Simulation summary

According to r2SCAN+rVV10 with HSE06 band edges, rhombohedral Al$_{2}$O$_{3}$ (01-12) on ZnO (10-10) has an E$_{v}$(Al$_{2}$O$_{3}$) - E$_{v}$(ZnO) of -1.74 eV and an E$_{c}$(Al$_{2}$O$_{3}$) - E$_{c}$(ZnO) of 3.93 eV. In the lab, the interface of ZnO with Al2O3 shows a valence band offset of 0 eV (in size, ZnO is Al-doped).
According to r2SCAN+rVV10, Fm-3m CaO(100) on Immm Na2PtO2(001) has an ideal work of separation of 0.601 J/m^2, a minimum distance across the interface d$_{min}$ of 2.37 Å and an interface dipole of 0.697 eV.
According to r²SCAN, Sc2B2O (P63/mmc) has a shear modulus of 165 GPa and an elastic modulus of 384 GPa.
According to r2SCAN+rVV10 with HSE06 band edges, the In (101)/SrHfO$_{3}$ (001) interface (remark: this method failed a lab check: a barrier's change between two metals on one substrate) has an electron Schottky barrier of 1.75 eV and a hole Schottky barrier of 3.99 eV.
At the r2SCAN+rVV10 with HSE06 band edges level, I41/amd Sn(110) on Fm-3m SrO(100) (remark: this method failed a lab check: a barrier's change between two metals on one substrate) shows an electron Schottky barrier of 2.53 eV and a hole Schottky barrier of 2.25 eV.
At the r2SCAN+rVV10 level, a hexagonal Co (0001)/Mg$_{4}$Ta$_{2}$O$_{9}$ (0001) stack (remark: this method failed a lab check: work of separation) shows an ideal work of separation of 0.833 J/m^2.
According to r2SCAN+rVV10 with HSE06 band edges, monoclinic BiVO$_{4}$ (11-1) on BiO$_{2}$ (001) has an E$_{v}$(BiVO$_{4}$) - E$_{v}$(BiO$_{2}$) of 1.36 eV and an E$_{c}$(BiVO$_{4}$) - E$_{c}$(BiO$_{2}$) of 2.19 eV.
At the r2SCAN+rVV10 level, Mo (110) in contact with wolframite-structured MgWO$_{4}$ (010) (remark: this method failed a lab check: a work of adhesion's change between two substrates) shows an ideal work of separation of 1.15 J/m^2, an adhesion energy W$_{ad}$ (capped at twice the metal's surface energy) of 1.15 J/m^2 and a θ$_{c}$ of 131 deg.